Computed values

formula  symmetry  method  intensity reflection coefficient at 450 nm [%]  intensity reflection coefficient at 550 nm [%]  intensity reflection coefficient at 633 nm [%]  intensity reflection coefficient at 650 nm [%]
Ba2Ga3Al6  P-62m  DFT (r2SCAN)  64  60  62  61
ZrCu$_{2}$Al$_{2}$  I4/mmm, #139  DFT (r2SCAN)  49  53  56  55